## (110)-oriented MgF2 surface, reaction Mg* + 2 F* + 2 Hacac(g) → Mg vacancy + Mg(acac)2(g) + 2 HF(g) at a top Mg atom (originally bonded to 5 F), A = 1.58 nm² per surface cell
rev-vdW-DF2//r2SCAN+rVV10 results
remark: r2SCAN+rVV10 missed its lab check on which materials etch
overall reaction energy per atom removed: 4.08 eV